DFT results

* orthorhombic antipolar Hf₀.₇₅Zr₀.₂₅O₂ (space group No. 61, Pbca) containing germanium on 3.12% of its cation sites, stress-free, one quasi-random Hf23Zr8GeO64 cell: r2SCAN+rVV10 average Bader charge of Ge 2.48 e, average Bader charge of Hf 2.73 e, average Bader charge of Zr 2.69 e, average Bader charge of O -1.36 e